Computed values

Q: What does r2SCAN meta-GGA give for CaLaIrZn in Amm2 (-2.25% uniaxial strain along [001], other dimensions held)?
A: The near-Fermi-level density of states (DOS, window half-width ≈ 0.2 eV) is 0.616 states/eV per atom, the mean Fermi velocity ⟨v<sub>F</sub>⟩ is 3.799 10⁵ m/s, the elastic strain energy is 3.244 meV/atom and the applied uniaxial stress (σ > 0 for tension) is -1.998 GPa.

As measured, unstrained DyAgCu4 (AuBe5 type, F-43m) has a = 7.112 Å (powder, X-ray diffraction).
Q: What does DFT (PBEsol) give for cubic DyAgCu<sub>4</sub> in F-43m ((111) biaxial strain, ε = -1%)?
A: The a-axis length is 7.007 Å, the calculated density is 10.13 g/cm^3, the mean nearest-neighbour distance is 2.597 Å, the shortest Ag–neighbor distance in the first coordination shell is 2.888 Å, the maximum first-shell bond length around silver is 3.064 Å and the ε<sub>zz</sub> (z normal to the (111) plane) is 1.007 %.

Experimentally, unstrained In2O3 (bixbyite, Ia-3) has a band gap of 2.9 eV.
Task: estimate the DFT (PBEsol) result for In2O3 in Cmc21 (+3% biaxial strain in the (001) plane, other dimensions held).
Answer: theoretical minimum direct energy gap 0.944 eV

Q: What does PET-OMat-S (machine-learned potential) give for orthorhombic Y<sub>2</sub>Ir<sub>2</sub>Co in Immm (remark: without LO-TO splitting)?
A: The highest Γ-point phonon frequency is 226 cm-1.

Q: What does evGW@r2SCAN give for cubic PbTi<sub>2</sub>GeO<sub>6</sub> in Fm-3m (at a pressure of 8 GPa)?
A: The theoretical bandgap energy is 3.4 eV.

Task: estimate the PET-OMat-S+D3(BJ) (machine-learned potential) result for SrCaO2 in R-3m.
Answer: volume 15 Å^3/atom

Q: What does TM give for monoclinic ScCl<sub>3</sub> in P2<sub>1</sub>/c (at a pressure of 8 GPa)?
A: The theoretical bandgap energy is 2.7 eV.

Q: What does optB88-vdW give for tetragonal Ni<sub>5</sub>GaAs in P4/mmm?
A: The near-Fermi-level density of states (DOS, window half-width ≈ 0.2 eV) is 0.219 states/eV per atom.

Task: estimate the HSE06+D3 result for HfZrSeO5 in Pm.
Answer: volume 13 Å^3/atom

Q: What does DFT (PBEsol) give for orthorhombic Mg<sub>3</sub>TeSe<sub>2</sub> in Immm?
A: The longitudinal sound velocity v<sub>l</sub> (polycrystalline) is 4.976 km s⁻¹, the transverse acoustic velocity v<sub>T</sub> in polycrystalline form is 2.952 km s⁻¹ and the Debye characteristic temperature from elastic data is 346.9 K.

Task: estimate the DFT (PBEsol) result for monoclinic ordered Rb<sub>1.5</sub>Cs<sub>0.5</sub>AgBi in Pm.
Answer: calculated density 5.409 g/cm^3, mean nearest-neighbour distance 3.272 Å, a-axis length 6.855 Å, lattice constant b 6.628 Å, c 7.200 Å and angle β between the conventional lattice vectors a and c 106.2 °

Q: What does HSE06+D3(BJ) give for triclinic Hf<sub>2</sub>ZrSnS<sub>8</sub> in P1 (ordered Cm structure)?
A: The theoretical bandgap energy is 1.4 eV.

Q: What does LAK give for rhombohedral LaCuS<sub>3</sub> in R-3c (remark: doubtful: it includes the strain energy of another functional's geometry)?
A: The E<sub>f</sub> is -1.2 eV atom⁻¹.

Task: estimate the vdW-DF2 result for cubic CSe<sub>2</sub> in Pa-3 (remark: without LO-TO splitting).
Answer: highest Γ-point phonon frequency 1206 cm-1

Q: What does HISS give for tetragonal Hf<sub>2</sub>MnPt<sub>9</sub> in P4/mmm?
A: The near-Fermi-level density of states (DOS, window half-width ≈ 0.4 eV) is 0.288 states/eV per atom, the spin polarization near the Fermi level is -19.03 % and the largest atomic spin magnetic moment is 4.508 μB.

Q: What does r2SCAN+rVV10 give for monoclinic ordered SnZnTe<sub>0.75</sub>Se<sub>1.25</sub> in Cm?
A: The near-Fermi-level density of states (DOS, window half-width ≈ 0.4 eV) is 0.099 states/eV per atom.